Q: What does AM05 give for TiNiGe (No. 62) ((001) biaxial strain, ε = -0.75%)?
A: The strain energy is 1.508 meV/atom and the direction-averaged in-plane stress σip (positive for tension) is -2.346 GPa.

Q: What does HSE06 give for bismuth oxytelluride (Bi2O2Te) (No. 139) ((001) biaxial strain, ε = +1.6%) (remark: without LO-TO splitting)?
A: The maximum zone-center phonon frequency (no LO-TO splitting) is 377 cm^-1.

Q: What does r²SCAN give for Ti3MoSi2 (Fmm2)?
A: The formation energy is -0.67 eV/atom.

Q: What does PET-OMat-S (machine-learned potential) give for Ga4P2AsSb (P-4m2) (remark: without LO-TO splitting)?
A: The maximum zone-center phonon frequency (no LO-TO splitting) is 336 cm^-1.

Task: estimate the PET-OMat-S+D3(BJ) (machine-learned potential) result for zinc silicon nitride (ZnSiN2) (No. 166).
Answer: lowest q = 0 optical phonon frequency ν_opt (minus sign if imaginary) 101.8 cm^-1, average lattice thermal conductivity at 300 K 12.95 W/m-K, κL (⊥ c, 300 K) 15.74 W/m-K, c-axis phonon thermal conductivity κph at T = 300 K 7.375 W/m-K and directionally averaged lattice thermal conductivity at 300 K without isotope scattering 13.32 W/m-K

Task: estimate the LDA result for Ta2Ru3VN6 (No. 187) (remark: doubtful: it includes the strain energy of another functional's geometry).
Answer: formation energy -0.31 eV/atom

Q: What does MACE-MPA-0 (machine-learned potential) give for ZnAl4P4S (No. 160)?
A: The bulk modulus is 88 GPa.

Task: estimate the PBEsol result for 4H-carborundum (No. 186).
Answer: formation energy -0.28 eV/atom
As measured, SiC (P63mc) has a formation enthalpy of -66.6 kJ/mol, or -0.345 eV/atom (4H).

Q: What does rigid-ion Morse (force field) give for Sc2SnSiO7 (No. 8) (remark: doubtful: it relaxed to a cell whose proportions differ from the given one's by over 8%)?
A: The volume is 13.4 Å^3/atom.

Task: estimate the r²SCAN result for CoPt4 (No. 139).
Answer: volume 14.5 Å^3/atom

Q: What does rVV10 give for Bi3SbSe2Te4 (No. 160) (remark: doubtful: the gap is so narrow that the bands may be inverted)?
A: The electron effective mass m* is 0.10 m₀.

Q: What does r²SCAN give for Nb4Ge3Sn (Pm)?
A: The volume is 19.4 Å^3/atom.

Q: What does r2SCAN+rVV10 give for PtNi2Si3 (P4/mmm)?
A: The volume is 12.0 Å^3/atom.

Task: estimate the HISS result for BiMoN3 (No. 63) (remark: without LO-TO splitting).
Answer: maximum zone-center phonon frequency (no LO-TO splitting) 977 cm^-1

Task: estimate the r²SCAN result for scandium sesquiselenide (Sc2Se3) (No. 71) (uniaxial [010] strain of +0.5%).
Answer: lowest q = 0 optical phonon frequency ν_opt (minus sign if imaginary) 77.00 cm^-1

Task: estimate the LDA result for V2MoP3 (R32).
Answer: volume 13.1 Å^3/atom